Calculated properties

## Mn1 Pt2 Zr1 (#47), -1% biaxial strain parallel to (001)
r²SCAN results
remark: not the ground state
average DOS within approximately ±0.4 eV of the Fermi level: 0.728 states/eV per atom
largest local spin magnetic moment μ_spin: 3.377 Bohr magnetons

## Al1 Ca1 Ga1 Mg5 (#15)
HSE06 results
average DOS within approximately ±0.4 eV of the Fermi level: 0.314 states/eV per atom

## ScHf3C2Te2 (P-6m2)
GGA-PBEsol results
average DOS within approximately ±0.4 eV of the Fermi level: 0.320 states/eV per atom
configurational energy (P3m1 ordering taken as zero): -0.712 meV atom⁻¹

## UCo2Ge2 (P4/mmm)
GGA-PBEsol results
remark: doubtful
average DOS within approximately ±0.4 eV of the Fermi level: 1.635 states/eV per atom

## Nb4TiC3 (P63/mmc), at 4 GPa
GAM results
average DOS within approximately ±0.4 eV of the Fermi level: 0.676 states/eV per atom

## Ag5 Ba1 Mg5 Sr1 (#47)
r²SCAN results
average DOS within approximately ±0.4 eV of the Fermi level: 0.496 states/eV per atom

## C12H8N2Te4 (#2)
r2SCAN+rVV10 results
average DOS within approximately ±0.4 eV of the Fermi level: 0.085 states/eV per atom

## La1 O4 W1 (#15), +1% biaxial strain parallel to (010)
rMS-RPBEl results
average DOS within approximately ±0.4 eV of the Fermi level: 0.453 states/eV per atom

## Ag1 I4 Mn1 (#5)
r²SCAN results
remark: not the ground state
average DOS within approximately ±0.4 eV of the Fermi level: 0.659 states/eV per atom
largest local spin magnetic moment μ_spin: 4.061 Bohr magnetons

## Co5 Ir1 Ti6 (#71), +2% uniaxial deformation along [010]
HSE06 results
average DOS within approximately ±0.4 eV of the Fermi level: 0.387 states/eV per atom
spin polarisation of the electronic states near the Fermi level: 57.69 %
largest local spin magnetic moment μ_spin: 1.822 Bohr magnetons
ΔE vs. the undeformed cell: 3.924 meV atom⁻¹
uniaxial stress (tension positive): 4.469 GPa

## C6 Ti1 W3 Zr2 (#99), +2% biaxial strain parallel to (100)
r²SCAN results
average DOS within approximately ±0.4 eV of the Fermi level: 0.365 states/eV per atom
ΔE vs. the undeformed cell: 14.80 meV atom⁻¹
avg. in-plane stress (+ = tension): 10.89 GPa

## MnGeSe4 (P2/m), spins alternating (001) planes
v2-sregTM results
average DOS within approximately ±0.4 eV of the Fermi level: 0.335 states/eV per atom
largest local spin magnetic moment μ_spin: 2.806 Bohr magnetons

## Al2 Ga1 Ge1 Pt1 Sc3 Sn1 (#46)
HSE06 results
average DOS within approximately ±0.4 eV of the Fermi level: 0.342 states/eV per atom

## Hf2NbFe4Ge4 (Immm), spins ferromagnetic
GGA-PBEsol results
average DOS within approximately ±0.4 eV of the Fermi level: 0.885 states/eV per atom
spin polarisation of the electronic states near the Fermi level: -29.46 %
largest local spin magnetic moment μ_spin: 1.226 Bohr magnetons

## Rh1 Ti1 V1 (#13), +1.5% biaxial strain parallel to (001)
r²SCAN results
average DOS within approximately ±0.4 eV of the Fermi level: 0.991 states/eV per atom
ΔE vs. the undeformed cell: 5.310 meV atom⁻¹
avg. in-plane stress (+ = tension): 3.906 GPa

## Hf3 Rh4 Si4 Ti1 (#8)
GGA-PBEsol results
average DOS within approximately ±0.4 eV of the Fermi level: 0.638 states/eV per atom
configurational energy (Pm ordering taken as zero): 0.945 meV atom⁻¹

## Cu1 Ni1 P2 Sr1 (#22), F222 configuration
GGA-PBEsol results
average DOS within approximately ±0.4 eV of the Fermi level: 0.323 states/eV per atom
configurational energy (I-4m2 ordering taken as zero): -4.628 meV atom⁻¹

## Nb2 S1 Se1 (#8), under biaxial strain of +2% in the (001) plane, other dimensions fixed
MS-B86bl results
average DOS within approximately ±0.4 eV of the Fermi level: 0.669 states/eV per atom

## Co1 Ni10 Rh1 (#139), sheared by +0.75% between the [001] and [110] axes
r²SCAN results
average DOS within approximately ±0.4 eV of the Fermi level: 1.067 states/eV per atom
spin polarisation of the electronic states near the Fermi level: -74.11 %
largest local spin magnetic moment μ_spin: 2.117 Bohr magnetons
ΔE vs. the undeformed cell: 0.284 meV atom⁻¹
τ: 1.103 GPa

## Al6 Cu5 (#71), lattice fixed to that of Pt5Al6
HSE06 results
average DOS within approximately ±0.4 eV of the Fermi level: 0.253 states/eV per atom

## Bi2 Ca2 S7 (#74)
GGA-PBEsol results
remark: doubtful
average DOS within approximately ±0.4 eV of the Fermi level: 0.239 states/eV per atom

## Cr10 W1 (#12), +0.5% biaxial strain parallel to (010)
r²SCAN results
average DOS within approximately ±0.4 eV of the Fermi level: 0.665 states/eV per atom
ΔE vs. the undeformed cell: 1.137 meV atom⁻¹
avg. in-plane stress (+ = tension): 2.989 GPa

## Ruddlesden–Popper bilayer strontium ruthenate (#139), -2% biaxial strain parallel to (110)
HSE06 results
average DOS within approximately ±0.4 eV of the Fermi level: 0.155 states/eV per atom
spin polarisation of the electronic states near the Fermi level: -95.79 %
largest local spin magnetic moment μ_spin: 1.245 Bohr magnetons

## Ba4 Bi1 O6 (#167)
GGA-PBEsol results
average DOS within approximately ±0.4 eV of the Fermi level: 0.235 states/eV per atom